DFT results

Formula  Case  Theory  Remark  Result
Si(100)-(2×1):H,OH with one of each on every dimer and all OH along the same edge of the row  C atom (in C4F5; bonded to 2 F and C; 1.1 Å above the adsorbate-free surface's top heavy atom) of reacted hexafluorobutadiene (split into C4F5 (on Si) and F (on Si)), surface coverage 0.85 nm⁻²  PBEsol ΔSCF on r2SCAN+rVV10 geometries  not checked against measurements; other products may be lower; less sure, as electrons probably drifted into a level that the hole pulls down  C 1s binding energy shift relative to C bonded to 2 F and C in gas-phase C4F6 -2.44 eV
α-cristobalite SiO2(101) with 4.9 single silanols per nm²  C atom (in C6H14O3V; bonded to 3 H and C; one of 4 alike) of the adsorbed product of the step O-H* + VO(OiPr)3 → O-VO(OiPr)2* + iPrOH, coverage 0.61 per nm²  HSE06 ΔSCF on r2SCAN+rVV10 geometries  not checked against measurements; the product may have lower forms  core-level C 1s binding-energy shift (relative to C bonded to 3 H and C in gaseous VO(OiPr)3) 0.19 eV
hydroxylated monoclinic HfO2(-111), with 2.3 terminal OH and 2.3 bridging OH per nm²  C atom (in C8H25N4Sn; bonded to 3 H and N; one of 8 alike) of reacted Sn(NMe2)4 (turned into C8H25N4Sn (with H from the slab, on Hf and O)), coverage 0.76 per nm²  PBEsol ΔSCF on r2SCAN+rVV10 geometries  not checked against measurements; other products may be lower  ΔBE(C 1s) relative to C bound to 3 H and N in TDMASn vapor -0.45 eV
adsorbate-free Mo(110)  C atom (bonded to H, 2 C and Mo, and to 2 Mo of the surface) of intact adsorbed Mo(C6H6)2, surface coverage 0.89 nm⁻²  PBEsol ΔSCF on r2SCAN+rVV10 geometries  not checked against measurements; partly dissociated, with a bond stretched by over 18%; at best metastable, as a reacted form is lower  core-level C 1s binding-energy shift (relative to C bonded to H, 2 C and Mo in gaseous Mo(C6H6)2, after adding the adsorbate-free surface's work function) -0.28 eV
adsorbate-free Ru(0001)  C atom (bonded to 3 H and C, and to Ru of the surface) of intact adsorbed acetylacetone (enol), surface coverage 0.99 nm⁻²  RPBE ΔSCF on r2SCAN+rVV10 geometries  not checked against measurements  core-level C 1s binding-energy shift (relative to C bonded to 3 H and C in gaseous Hacac, 1.50 Å from its heavy neighbour, after adding the adsorbate-free surface's work function) -0.95 eV